First-principles data

At the HSE06 level, a Ge_Sn center in SnSr4O6 (R-3c) (on 1 of 4 sublattice sites) shows a calculated widest gap near the Fermi level of 4.614 eV and a calculated gap between filled and empty levels of 4.614 eV.